First-principles data

Crystal & Space group & Case & Theory & Result \\
\hline
ZnAsS & Pnma & - & r2SCAN meta-GGA & density of states within about 0.4 eV of the Fermi energy 0.171 states/eV per atom \\
HfSSe & P21/m & - & PBE+D3(BJ) & volume 23 Å³ per atom \\
GaSb (gallium(III) antimonide) & P3m1 & - & GGA-PBEsol & unit-cell edge length a 4.307 Å; lattice parameter c 7.100 Å \\
MnWO4 & P2/c & (001) surface, 5.0 Å film & SevenNet-0 (machine-learned potential) & surface energy per unit area 0.7 J m⁻² \\